{"formula": "a-InGaO (In:Ga = 3:1)", "case": "In atom (with a share of the trapped electrons; neighbours O at 2.08, 2.08 and 2.31 Å; nearest metal In at 2.66 Å; 3.72 Å from the defect) at interstitial H (charge -1; as a hydroxyl; nearest metals In at 2.5 Å, In at 2.5 Å, In at 2.8 Å, In at 3.0 Å and In at 3.3 Å)", "xc": "HSE06 ΔSCF on r²SCAN geometries", "remark": "not checked against measurements; a learned potential made the glass; it may ionize in a larger cell; metals trap two of the electrons, and in HSE06 such forms are almost never as stable as charge +1; includes a lasting rearrangement of the glass; without the cell's charged background, about 0.2 eV higher per unit of positive charge", "core-level In 3d binding-energy shift (relative to its element's mean in the defect-free film) [eV]": -0.32}
{"formula": "amorphous In-Ga-Zn oxide (In:Ga:Zn = 5:1:6)", "case": "In atom (neighbours O at 2.08, 2.13, 2.15, 2.25, 2.25 and 2.35 Å; nearest metal Zn at 2.99 Å), defect-free, quenched sample 7", "xc": "HSE06 ΔSCF on r²SCAN geometries", "remark": "not checked against measurements; a learned potential made the glass", "core-level In 3d binding-energy shift (relative to its element's mean in the defect-free film) [eV]": -0.04}
{"formula": "amorphous In-Ga oxide (In:Ga = 1:1)", "case": "In atom (neighbours O at 2.07, 2.10, 2.12, 2.30 and 2.32 Å; nearest metal In at 3.18 Å; 1.93 Å from the defect) at an O vacancy (charge +2; the missing O was bonded to 2 In and 1 Ga; nearest metals In at 1.9 Å, In at 2.3 Å, Ga at 2.6 Å, Ga at 3.1 Å and In at 3.2 Å)", "xc": "r²SCAN ΔSCF", "remark": "not checked against measurements; a learned potential made the glass; without the cell's charged background, about 0.2 eV higher per unit of positive charge", "core-level In 3d binding-energy shift (relative to its element's mean in the defect-free film) [eV]": 0.40}
{"formula": "HfO2 on InGaZn4O7 (both amorphous)", "case": "In atom (bonded to 4 O at 2.15 to 2.28 Å; 1.9 Å from the defect's centre; 4.1 Å into the amorphous InGaZn4O7 from the interface) at an O vacancy (charge 0; 5.5 Å into the amorphous InGaZn4O7 from the interface) in a stack", "xc": "HSE06 ΔSCF", "remark": "atoms' shifts narrowly missed their lab check; one small model of the interface", "core-level In 3d binding-energy shift (relative to the same atom without the defect) [eV]": -0.13}
{"formula": "a-InZnO (In:Zn = 1:3)", "case": "In atom (neighbours O at 2.09, 2.12, 2.22 and 2.31 Å; H at 1.75 Å; nearest metal In at 3.13 Å; 1.75 Å from the defect) at an O vacancy holding two H (charge +2; as one H on metal and a hydroxyl; the missing O was bonded to 3 In and 1 Zn; nearest metals Zn at 1.7 Å, In at 2.0 Å, In at 2.6 Å, In at 3.0 Å and In at 3.6 Å)", "xc": "r²SCAN ΔSCF", "remark": "not checked against measurements; a learned potential made the glass; without the cell's charged background, about 0.2 eV higher per unit of positive charge", "core-level In 3d binding-energy shift (relative to its element's mean in the defect-free film) [eV]": -0.01}
{"formula": "zinc-blende InP", "sg": "F-43m", "case": "Cd on In's site next to a vacancy of P, charge 0, atom: In with 3 P at 2.61 to 2.67 Å and 1 In at 3.19 Å, 2.1 Å from the defect", "xc": "HSE06 ΔSCF on r²SCAN geometries", "remark": "such values missed their lab check, which had only other elements; one k-point can split like atoms by about 0.3 eV", "core-level In 3d binding-energy shift (relative to the perfect crystal) [eV]": -0.01}
{"formula": "a-InGaO (In:Ga = 2:1)", "case": "In atom (neighbours O at 2.07, 2.11, 2.30, 2.30 and 2.55 Å; H at 1.76 Å; nearest metal In at 3.03 Å; 1.76 Å from the defect) at an O vacancy holding one H (charge -1; as H on metal; the missing O was bonded to 2 In and 1 Ga; nearest metals In at 1.6 Å, Ga at 1.8 Å, In at 2.2 Å, In at 3.5 Å and In at 3.5 Å)", "xc": "LAK ΔSCF on r²SCAN geometries", "remark": "not checked against measurements; a learned potential made the glass; it may ionize in a larger cell; metals trap two of the electrons, and in HSE06 such forms are almost never as stable as charge +1; without the cell's charged background, about 0.2 eV higher per unit of positive charge", "core-level In 3d binding-energy shift (relative to its element's mean in the defect-free film) [eV]": -0.07}
{"formula": "amorphous form of InGaZnO4", "case": "In atom (with a share of the trapped electrons; neighbours O at 2.09, 2.15, 2.19 and 2.45 Å; nearest metal Zn at 2.65 Å; 1.82 Å from the defect) at an O vacancy holding one H (charge -1; as H on metal; the missing O was bonded to 2 In, 1 Ga and 1 Zn; nearest metals In at 1.8 Å, Zn at 1.9 Å, Ga at 2.3 Å, In at 2.6 Å and Zn at 3.0 Å)", "xc": "LAK ΔSCF on r²SCAN geometries", "remark": "not checked against measurements; a learned potential made the glass; it may ionize in a larger cell; metals trap two of the electrons, and in HSE06 such forms are almost never as stable as charge +1; without the cell's charged background, about 0.2 eV higher per unit of positive charge", "core-level In 3d binding-energy shift (relative to its element's mean in the defect-free film) [eV]": -1.22}
{"formula": "non-crystalline In–Ga–Zn oxide with [In]:[Ga]:[Zn] = 2:1:1", "case": "In atom (with a share of the trapped electrons; neighbours O at 2.12, 2.12, 2.22 and 2.51 Å; nearest metal In at 2.89 Å; 4.39 Å from the defect) at interstitial H (charge -1; as a hydroxyl; nearest metals Zn at 2.6 Å, In at 2.7 Å, In at 3.0 Å, In at 3.1 Å and In at 3.1 Å)", "xc": "LAK ΔSCF on r²SCAN geometries", "remark": "not checked against measurements; a learned potential made the glass; metals trap two of the electrons, and in HSE06 such forms are almost never as stable as charge +1; includes a lasting rearrangement of the glass; without the cell's charged background, about 0.2 eV higher per unit of positive charge", "core-level In 3d binding-energy shift (relative to its element's mean in the defect-free film) [eV]": -0.49}
{"formula": "model 2 of the amorphous SiO2/amorphous InGaZnO4 heterostructure", "case": "In atom (bonded to 5 O at 2.06 to 2.27 Å and 1 F at 2.37 Å; bonded to the added F; 2.6 Å into the amorphous InGaZnO4 from the interface) at an O vacancy with added F (charge +1; 1.9 Å into the amorphous InGaZnO4 from the interface) in a stack", "xc": "HSE06 ΔSCF", "remark": "atoms' shifts narrowly missed their lab check; one small model of the interface", "core-level In 3d binding-energy shift (relative to the mean line inside the amorphous InGaZnO4 without the defect) [eV]": 0.34}
{"formula": "amorphous In-Zn oxide (In:Zn = 1:1)", "case": "In atom (neighbours O at 2.10, 2.11, 2.12, 2.15 and 2.17 Å; nearest metal Zn at 3.09 Å; 2.48 Å from the defect) at an O vacancy (charge +2; the missing O was bonded to 3 In and 1 Zn; nearest metals In at 2.0 Å, Zn at 2.2 Å, In at 2.4 Å, In at 2.5 Å and In at 3.5 Å)", "xc": "LAK ΔSCF on r²SCAN geometries", "remark": "not checked against measurements; a learned potential made the glass; without the cell's charged background, about 0.2 eV higher per unit of positive charge", "core-level In 3d binding-energy shift (relative to its element's mean in the defect-free film) [eV]": 0.45}
{"formula": "non-crystalline Al2O3 on (001)-oriented In2O3 in the bixbyite structure", "case": "In atom (bonded to 5 O at 2.14 to 2.33 Å and 1 In at 2.88 Å; 3.9 Å from the defect's centre; 1.3 Å into the bixbyite In2O3 from the interface) at an O vacancy with 2 N in place of 2 O beside it (charge +4; 0.9 Å into the amorphous Al2O3 from the interface) in a stack", "xc": "r²SCAN ΔSCF on HSE06 geometries", "remark": "atoms' shifts narrowly missed their lab check; one small model of the interface; includes a wider rearrangement of the stack; atoms move off their sites", "core-level In 3d binding-energy shift (relative to the same atom without the defect) [eV]": 1.24}